CaPd2NiGa4 (R-3m, No. 166), (10-10) face, 6.0 Å film by N12 => density of states within about 0.2 eV of the Fermi level 0.515 states/eV per atom
TaAl6 (I4/mmm, No. 139), (101) face, 8.4 Å film by HSE06 => density of states within about 0.2 eV of the Fermi level 0.438 states/eV per atom
Y3IrAu2In3 (P-62m, No. 189), (10-10) face, 13.2 Å film by r²SCAN => density of states within about 0.2 eV of the Fermi level 0.730 states/eV per atom
Sr2AgAl (P2_1/m, No. 11) by vdW-DF3-opt2 => density of states within about 0.2 eV of the Fermi level 0.734 states/eV per atom
CrP4 (C2/c, No. 15), (001) face, 10.6 Å film by LDA => density of states within about 0.2 eV of the Fermi level 0.404 states/eV per atom, spin polarisation near the Fermi level 16.64 %, largest spin moment on one atom 0.961 μB
Co3PtNi2 (C2/m, No. 12) by r²SCAN => density of states within about 0.2 eV of the Fermi level 0.964 states/eV per atom, spin polarisation near the Fermi level -69.26 %, largest spin moment on one atom 2.038 μB
CdCoOS, slab cut parallel to the (100) plane, about 11 Å thick (on the ordered crystal's own axes), with Zn for the outermost Cd by BEEF-vdW (remark: doubtful: the cells may differ in a second way, such as a distortion that only some of them made, so their differences needn't come from the stated change) => density of states within about 0.2 eV of the Fermi level 0.459 states/eV per atom, spin polarisation near the Fermi level -68.21 %, largest spin moment on one atom 2.276 μB
PdS (P6_3/mmc, No. 194), (11-20) face, 5.4 Å film by r²SCAN => density of states within about 0.2 eV of the Fermi level 0.582 states/eV per atom
Pd6Cu5Ge, slab cut parallel to the (010) plane, about 13 Å thick (on the ordered crystal's own axes), with Ni for the outermost Cu by GGA-PBEsol => density of states within about 0.2 eV of the Fermi level 0.817 states/eV per atom, spin polarisation near the Fermi level -56.83 %, largest spin moment on one atom 0.660 μB
FeB2 (P6_3/mmc, No. 194), (10-10) face, 7.2 Å film by optPBE-vdW => density of states within about 0.2 eV of the Fermi level 0.353 states/eV per atom, spin polarisation near the Fermi level -29.22 %, largest spin moment on one atom 0.732 μB
Ca2Rh (Fm-3m, No. 225), (111) face, 7.9 Å film by optB86b-vdW => density of states within about 0.2 eV of the Fermi level 0.810 states/eV per atom
TaRu, (010) film, about 10 Å thick, with Ni for the outermost Ru by GGA-PBEsol => density of states within about 0.2 eV of the Fermi level 1.250 states/eV per atom
RuCoNi (C2/m, No. 12), (100) face, 20.9 Å film by LDA => density of states within about 0.2 eV of the Fermi level 1.565 states/eV per atom, spin polarisation near the Fermi level -7.97 %, largest spin moment on one atom 1.380 μB
SrRh2Zn (R-3m), (10-10) surface, 7.6 Å film by r²SCAN+D3(BJ)-ATM => density of states within about 0.2 eV of the Fermi level 0.969 states/eV per atom
TiNb2Mo (Fm-3m, No. 225), (110) face, 6.8 Å film by GGA-PBEsol => density of states within about 0.2 eV of the Fermi level 1.446 states/eV per atom
La5RuTe4 (I4/m, No. 87), (001) face, 12.8 Å film by GGA-PBEsol => density of states within about 0.2 eV of the Fermi level 0.783 states/eV per atom